First-principles data

When KMgH3 (space group Pm-3m) is calculated with DFT-HSE06, the calculated band gap is 3.58 eV.
We ran r2SCAN+rVV10 on the (021) surface of C22F14 (space group C2/m) and found that its surface energy is 0.15 J/m2.
We ran DFT-r2SCAN on hexagonal Cu2Ga (space group P63/mmc, hexagonal) and found that its density is 8.67 g/cm³, its cohesive energy is 3.62 eV/atom and its states at Fermi level is 0.179 per eV per atom.
When thortveitite-type yttrium disilicate is calculated with r2SCAN+rVV10, the magnetic moment is 0.00 μB/atom.